DFT results

Task: estimate the DFT-r2SCAN result for KAgRuCl6 [P312, no. 149].
Answer: largest local magnetic moment (spin contribution) 1.290 μB

Q: What does DFT-r2SCAN give for barium hexafluororhodate(IV) (BaRhF6) [R-3m, no. 166]?
A: The largest local magnetic moment (spin contribution) is 0.604 μB.

Q: What does DD-r2SCANH give for Ag on the Cd site (next to 4 S) in Mg2Cd3S4Te [I-4m2, no. 119] (1 in 15)?
A: The largest local magnetic moment (spin contribution) is 0.149 μB.

Q: What does DFT-PBEsol give for Re on the Si site (site 6 of 8) in 24R-silicon carbide (4.17% Re)?
A: The largest local magnetic moment (spin contribution) is 0.377 μB.